Computed values

| crystal | symmetry | functional | remark | ΔE relative to I4/mcm [meV per atom] |
|---|---|---|---|---|
| rhombohedral perovskite lanthanum aluminium oxide | - | DFT (LDA) | doubtful: it includes the strain energy of another functional's geometry | 0.33 |
| InSe (indium(II) selenide) | P6$_3$/mmc, no. 194 | DFT (LDA) | doubtful: it includes the strain energy of another functional's geometry | -14.79 |
| geikielite (magnesium titanium trioxide) | - | MACE-MPA-0 (machine-learned potential) | - | -268.8 |
| InS (indium(II) sulfide) | Pm$\bar{3}$m, no. 221 | DFT-PBE | doubtful: it includes the strain energy of another functional's geometry | 293.6 |